{"formula": "the reaction 1/2 [RuF5]2(g) + 5/2 CH3CH2OH(g) → Ru(s) + 5/2 CH3CHO(g) + 5 HF(g)", "xc": "rev-vdW-DF2", "remark": "this method missed its lab check, putting depositions too far uphill", "ΔE_rxn (electronic) [eV]": -1.27, "Gibbs free energy of reaction at 200 °C and 1 bar partial pressure of each gas [eV]": -4.77, "Gibbs free energy of reaction at 300 °C and 1 bar partial pressure of each gas [eV]": -5.42, "Gibbs free energy of reaction at 400 °C and 1 bar partial pressure of each gas [eV]": -6.07}
{"formula": "reaction Mo((CH3)3CN)2(N(CH3)2)2(g) + 2 BH3(g) → Mo(s) + 2 BH2N(CH3)2(g) + 3 C2H4(g) + 2 HCN(g) + 3 H2(g)", "xc": "RPBE//rev-vdW-DF2", "remark": "this method missed its lab check, putting depositions too far uphill", "ΔE_rxn (electronic) [eV]": 2.12, "Gibbs free energy of reaction at 200 °C and 1 bar partial pressure of each gas [eV]": -3.44, "Gibbs free energy of reaction at 300 °C and 1 bar partial pressure of each gas [eV]": -4.44, "Gibbs free energy of reaction at 400 °C and 1 bar partial pressure of each gas [eV]": -5.43}